Calculated properties

| Compound | Symmetry | System | Method | Remark | Result |
|---|---|---|---|---|---|
| Ba2ZnSi2O7 | #15 | H_O (site 4 of 4), 1/14 substitution | DFT-r2SCAN | - | substitution energy 6.3 eV |
| In7GaTe4Se4 | #6 | S_Se (site 2 of 4), dopant: S, 12.5% | r2SCAN+D3(BJ) | - | lattice constant a 7.162 Å; lattice constant b 4.131 Å; lattice constant c 17.28 Å; mean distance from the doped site to its 3 nearest neighbours 2.514 Å; change in volume per atom -0.599 % |
| MnRhAs | #186 | Mn_Rh^{×}, supercell of 36 atoms | DFT-PBEsol | doubtful | density of states within about 0.4 eV of the Fermi level 0.549 states/eV per atom; spin polarisation near the Fermi level -5.18 %; net spin moment of the cell 39.18 μB; largest spin moment on one atom 3.462 μB |
| niobium(II) sulfide | #156 | Sn_Nb, 1/18 substitution | DFT (LDA) | doubtful: it includes the strain energy of another functional's geometry | substitution energy 3.5 eV |
| KAgF6 | #166 | (11-20) surface, slab thickness = 11.5 Å | DFT-PBEsol | - | ionization energy 9.5 eV |
| HfZr2Se2Te4 | #8 | - | DFT-r2SCAN | - | density of states within about 0.2 eV of the Fermi level 0.137 states/eV per atom |
| AsS2 | #5 | freestanding sheet, 3-layer slab | optB86b-vdW | - | electron affinity 3.8 eV |
| AgCuSb | #129 | (1 0 0) surface, slab thickness = 12.5 Å | WC | doubtful: it includes the strain energy of another functional's geometry | surface energy 0.8 J/m2 |
| Au3Cu2 | #139 | - | BEEF-vdW | doubtful: it includes the strain energy of another functional's geometry | formation energy 0.0 eV/atom |
| Cd3Zn4S3Te4 | #160 | - | DFT-HSE06 | - | calculated widest gap near the Fermi level 0.763 eV; calculated gap between filled and empty levels 0.763 eV |
| Sc2In3AlN6 | #157 | P_N (next to 3 In and 1 Sc), 1/18 substitution | TASK | - | calculated widest gap near the Fermi level 2.120 eV; calculated gap between filled and empty levels 2.120 eV |
| Pd4Cu5 | Immm | (010) surface, 8.0 Å film | PET-MAD-S 1.6 (machine-learned potential) | - | surface energy 1.9 J/m2 |